Calculated properties

Task: estimate the r²SCAN+rVV10 result for Rb3Ce3InSe8 [R-3m, #166].
Answer: magnetic moment on the cerium atom 0.73 Bohr magnetons

Task: estimate the DFT-r2SCAN result for CoRh2 [P4/nmm, #129].
Answer: magnetic moment on the cobalt atom 2.12 Bohr magnetons

Q: What does r²SCAN+rVV10 give for La5GaBi2 [Pbam, #55]?
A: The magnetic moment on the gallium atom is -0.11 Bohr magnetons and the magnetic moment on the bismuth atom is -0.03 Bohr magnetons.

Q: What does r²SCAN+U give for NaSrPuCl6 [P-31c, #163]?
A: The magnetic moment on the plutonium atom is 4.72 Bohr magnetons.

Q: What does DFT-r2SCAN give for GdZrAu2Ga2 [P-6m2, #187]?
A: The magnetic moment on the gadolinium atom is 7.20 Bohr magnetons and the magnetic moment on the zirconium atom is 0.19 Bohr magnetons.

Task: estimate the r²SCAN+U result for CuHgPuO5 [C2/c, #15].
Answer: magnetic moment on the copper atom -0.68 Bohr magnetons and magnetic moment on the plutonium atom 1.81 Bohr magnetons

Task: estimate the DFT-r2SCAN result for ordered Ni3Ga0.5Al0.5 [P4/mmm, #123].
Answer: magnetic moment on the aluminum atom -0.03 Bohr magnetons

Q: What does DFT-r2SCAN give for BaEuCu2S2F2 [P4mm, #99]?
A: The magnetic moment on the europium atom is 6.72 Bohr magnetons.

Q: What does r²SCAN+U give for Rb2PbNpBr8 [P2/m, #10]?
A: The magnetic moment on the neptunium atom is 2.99 Bohr magnetons.

Task: estimate the r²SCAN+U result for CuMgMn3O8 [C2/m, #12].
Answer: magnetic moment on the copper atom -0.92 Bohr magnetons

Task: estimate the r²SCAN+U result for CuMnTeO6 [Pc].
Answer: magnetic moment on the copper atom -0.78 Bohr magnetons and magnetic moment on the manganese atom 2.67 Bohr magnetons

Q: What does r²SCAN+rVV10 give for Rb3Cu2PuCl9 [C2/m, #12]?
A: The magnetic moment on the copper atom is -0.29 Bohr magnetons and the magnetic moment on the plutonium atom is 4.49 Bohr magnetons.

Task: estimate the DFT-r2SCAN result for FeCo2Ir [P4/mmm, #123].
Answer: magnetic moment on the iron atom 3.16 Bohr magnetons, magnetic moment on the cobalt atom 2.12 Bohr magnetons and magnetic moment on the iridium atom 0.82 Bohr magnetons

Q: What does DFT-r2SCAN give for CoPt6In [P4/mmm, #123]?
A: The magnetic moment on the cobalt atom is 2.39 Bohr magnetons.

Task: estimate the DFT-r2SCAN result for CaCu5-type YNi5.
Answer: magnetic moment on the yttrium atom -0.07 Bohr magnetons

Q: What does r²SCAN+rVV10 give for Cr2Te3 [R-3, #148]?
A: The magnetic moment on the tellurium atom is -0.20 Bohr magnetons.

Q: What does DFT-r2SCAN give for Sc8In2Ga [Immm]?
A: The magnetic moment on the indium atom is -0.08 Bohr magnetons and the magnetic moment on the gallium atom is -0.04 Bohr magnetons.

Q: What does DFT-r2SCAN give for Y3ZrS6 [R-3, #148]?
A: The magnetic moment on the yttrium atom is 0.03 Bohr magnetons.

Q: What does DFT-r2SCAN give for TiVW4 [C2/m, #12]?
A: The magnetic moment on the titanium atom is 0.17 Bohr magnetons and the magnetic moment on the vanadium atom is 0.39 Bohr magnetons.

Task: estimate the DFT-r2SCAN result for Ce3ZnAlS7 [P63].
Answer: magnetic moment on the cerium atom 0.99 Bohr magnetons

Q: What does r²SCAN+rVV10 give for RbCeTiS4 [P21/m, #11]?
A: The magnetic moment on the cerium atom is 0.97 Bohr magnetons.

Task: estimate the DFT-r2SCAN result for CrCo2Rh [I-4m2].
Answer: magnetic moment on the chromium atom -2.81 Bohr magnetons and magnetic moment on the rhodium atom 0.53 Bohr magnetons

Task: estimate the r²SCAN+U+rVV10 result for Cs3VBr7 [P4/mbm, #127].
Answer: magnetic moment on the vanadium atom 1.08 Bohr magnetons

Q: What does DFT-r2SCAN give for FeCo2RhN [P4/mmm, #123]?
A: The magnetic moment on the iron atom is 2.84 Bohr magnetons, the magnetic moment on the cobalt atom is 1.70 Bohr magnetons, the magnetic moment on the rhodium atom is 1.06 Bohr magnetons and the magnetic moment on the nitrogen atom is 0.11 Bohr magnetons.